Calculated properties

* hexagonal zinc monosulfide, under +0.75% shear between [0001] and [1-100]: SG4 static permittivity 8.8 [experiment: unstrained ZnS (ZnS type): static permittivity 8.3]
* strontium zincate (SrZnO2) [R-3m]: DFT-r2SCAN energy of formation -2.20 eV per atom
* Ni6SbSi [P4/mmm]: TM density of states within about 0.2 eV of the Fermi level 0.540 states/eV per atom
* WGaS4 [C2/m]: SevenNet-0 (machine-learned potential) shear modulus (Hill average) 27.96 GPa, Young's modulus (Hill average) 73.32 GPa, highest zone-centre vibration of the computed cell 416.6 cm⁻¹, Poisson's ratio (Hill average) 0.311, longitudinal speed of sound in a polycrystal 4.419 km/s, transverse speed of sound in a polycrystal 2.314 km/s